Q: What does r²SCAN give for vanadium (V, which isn't a vacancy) on Ti's site in tetragonal SrTiO3 (I4/mcm) (net spin 1 μB at charge 0 and 2 μB at charge -1) (remark: depends on the cell's size; may include a distortion of the host itself; such values missed their lab check)?
A: The emission width at 0 K (hole capture at charge -1) is 0.42 eV.